DFT results

formula; symmetry; system; functional; result; measured
monoclinic Ir5Mn; P2/m; -; r2SCAN+rVV10; heat of formation -0.2 eV/atom; -
trigonal CoGaMn; P3m1; start: r²SCAN; G₀W₀@r2SCAN; "inelastic lifetime τ of 2 eV electrons in the G0W0 approximation 4.3 fs; G0W0 electron inelastic mean free path at 2 eV 0.9 nm; G0W0 hole lifetime at 2 eV 4.3 fs; hole IMFP at 2 eV (G0W0) 0.5 nm; G0W0 electron inelastic mean free path at 5 eV 1.0 nm; majority-to-minority spin ratio of the inelastic mean free path of 2 eV electrons in the G₀W₀ approximation 0.87"; -
tetragonal Mo5Ta6Ti; P4/mmm; -; r2SCAN+rVV10; V/N 17 A^3/atom; -
triclinic B3Cs3Se10; P-1; -; r2SCAN+rVV10; magnetic moment 0.0 μB/atom; -
monoclinic BaCuF7In; C2/c; -; r²SCAN; "highest Γ-point phonon frequency without LO–TO splitting 519 cm-1; relative contribution of the strongest band to the total infrared intensity 10 %; IIR of the most intense line 212 km/mol per formula unit; total IR intensity per unit volume 14.48 km/mol per Å³"; -
tetragonal O6RaSrTi2; I4mm; -; r2SCAN+rVV10; V/N 13 A^3/atom; -
YCoSn; Pnma; -; r2SCAN+DMFT at 600 K with a fixed double counting, paramagnetic, from the conductivity under 0.5 eV; plasma energy ħω_p from σ1(ω) below 0.5 eV in dynamical mean-field theory 3.15 eV; -
Aurivillius-phase SrBi2Ta2O9; Cmc21; -; r²SCAN; "density ρ 8.66 g/cm3; energy relative to competing phases -19 meV per atom; crystal binding energy relative to isolated atoms 6.02 eV/atom"; density = 8.785 g/cm³ (orthorhombic layered perovskite, theoretical density from lattice constants)